TaSi2 [P6_222], B trapped at a vacancy of Si by r2SCAN (remark: not checked against measurements) → log10 of the vacancy concentration per host atom required to trap 50% of the B at 100 °C -30.4, log10 of the vacancy concentration per host atom required to trap 50% of the B at 400 °C -17.5, log10 of the vacancy concentration per host atom required to trap 50% of the B at 800 °C -11.5
Ti2N [P4_2/mnm], B trapped at a vacancy of N by PBEsol on rescaled r2SCAN geometries (remark: not checked against measurements) → log10 of the vacancy concentration per host atom required to trap 50% of the B at 100 °C -25.1, log10 of the vacancy concentration per host atom required to trap 50% of the B at 400 °C -13.9, log10 of the vacancy concentration per host atom required to trap 50% of the B at 800 °C -8.7
Mo3Al [Pm-3n], B trapped at a vacancy of Mo by r2SCAN+rVV10 on rescaled r2SCAN geometries (remark: not checked against measurements) → log10 of the vacancy concentration per host atom required to trap 50% of the B at 100 °C -47.7, log10 of the vacancy concentration per host atom required to trap 50% of the B at 400 °C -27.0, log10 of the vacancy concentration per host atom required to trap 50% of the B at 800 °C -17.4
ZrC [Fm-3m], B trapped at a vacancy of C by RPBE on rescaled r2SCAN geometries (remark: not checked against measurements) → log10 of the vacancy concentration per host atom required to trap 50% of the B at 100 °C -29.4, log10 of the vacancy concentration per host atom required to trap 50% of the B at 400 °C -16.1, log10 of the vacancy concentration per host atom required to trap 50% of the B at 800 °C -10.0